rock salt LaAs (Fm-3m); GGA-PBE (remark: doubtful); DOS near E_F (about ±0.2 eV): 0.087 states/eV per atom
copper manganese lead telluride (Cu2MnPbTe4) (I-42m), at 4 GPa; DFT-LDA; DOS near E_F (about ±0.2 eV): 0.357 states/eV per atom; spin polarisation near the Fermi level: 41.55 %; largest local spin magnetic moment μ_spin: 3.224 μB